First-principles data

r²SCAN predicts that Be2GeO4 (Pnma) has a mean atomic volume of 9 Å^3/atom.
r2SCAN+rVV10 gives SnPo (R3m) a mean atomic volume of 34 Å^3/atom.
r²SCAN predicts that ScPt3B (Pma2) has a mean atomic volume of 15 Å^3/atom.
r²SCAN predicts that lutetium magnesium chromium oxide (LuMgCrO4) (Imma) has a mean atomic volume of 12 Å^3/atom.
r²SCAN gives Y3Zn2Al2Ge4As (R3m) a mean atomic volume of 21 Å^3/atom.
r²SCAN gives hafnium molybdenum carbide (HfMoC2) (P4/mmm) a mean atomic volume of 11 Å^3/atom.
HSE gives GaGeCN (P3m1) a mean atomic volume of 12 Å^3/atom.
r²SCAN predicts that hafnium nickel aluminum arsenide (Hf2Ni2AlAs) (I-42d) has a mean atomic volume of 17 Å^3/atom.
r²SCAN gives ScTi2W2MoC6 (P6_3/mmc) a mean atomic volume of 10 Å^3/atom.
r2SCAN+U gives titanium tantalum oxide (TiTaO4) (F222) a mean atomic volume of 13 Å^3/atom.
GGA-PBEsol predicts that the Mg-Au-Sn compound Mg6Au3Sn (P4/mmm) has a mean atomic volume of 19 Å^3/atom.
r²SCAN predicts that Ir9Si5 (P-3m1) has a mean atomic volume of 14 Å^3/atom.